{"formula": "an isolated pair of neutral Al and Bi atoms", "case": "lowest electronic state found", "xc": "scalar-relativistic r2SCAN", "highest occupied orbital energy (2 Å apart) [eV]": -5.29, "highest occupied orbital energy (2.2 Å apart) [eV]": -5.05, "highest occupied orbital energy (2.4 Å apart) [eV]": -4.76}
{"formula": "Ar–Hg pair (neutral atoms, isolated)", "case": "lowest-energy electronic state found", "xc": "scalar-relativistic r2SCAN", "highest occupied orbital energy (3.5 Å apart) [eV]": -6.93}
{"formula": "an isolated pair of neutral Ta and Pt atoms", "case": "lowest electronic state found", "xc": "scalar-relativistic r2SCAN", "highest occupied orbital energy (1 Å apart) [eV]": -4.68, "highest occupied orbital energy (1.1 Å apart) [eV]": -4.84, "highest occupied orbital energy (1.2 Å apart) [eV]": -4.30, "highest occupied orbital energy (1.3 Å apart) [eV]": -4.01, "highest occupied orbital energy (1.4 Å apart) [eV]": -3.00, "highest occupied orbital energy (1.5 Å apart) [eV]": -3.79}
{"formula": "Ca–Br pair (neutral atoms, isolated)", "case": "lowest-energy electronic state found", "xc": "scalar-relativistic r2SCAN", "highest occupied orbital energy (1.2 Å apart) [eV]": -2.89, "highest occupied orbital energy (1.3 Å apart) [eV]": -3.34, "highest occupied orbital energy (1.4 Å apart) [eV]": -3.25, "highest occupied orbital energy (1.5 Å apart) [eV]": -3.22, "highest occupied orbital energy (1.6 Å apart) [eV]": -3.12, "highest occupied orbital energy (1.8 Å apart) [eV]": -3.18}